Simulation summary

With GGA-PBEsol, we obtain for MnSn2TaO8 [Immm] a net magnetic moment μ of 0.33 μB/atom.
With HSE, we obtain for wurtzite-kesterite Ag2ZnSiS4 a lattice constant a of 6.438 Å, a cell length b of 6.599 Å, a c of 10.20 Å, a D_calc of 4.303 g/cm^3, a ⟨dNN⟩ of 2.261 Å and a lattice parameter β (conventional cell) of 128.8 °. Experiment gives it a density of 4.366 g/cm³ (monoclinic, calculated from X-ray cell).
Calculations on Cd4HgTe2Se3 [Cm] with SevenNet-l3i5 (machine-learned potential) yield an elastic stiffness coefficient c44 of 10.69 GPa, a ν_VRH of 0.351, an aggregate compressional wave velocity VP of 3.058 km/s, a polycrystalline transverse sound velocity of 1.464 km/s and an elastic-constant Debye temperature TD of 153.4 K.
Calculations on Mo2ZnO4 [Fd-3m] (+1.5% uniaxial strain along [110]) with WC yield a density of electronic states g(E) within roughly 0.4 eV on either side of the Fermi level of 0.511 states/eV per atom.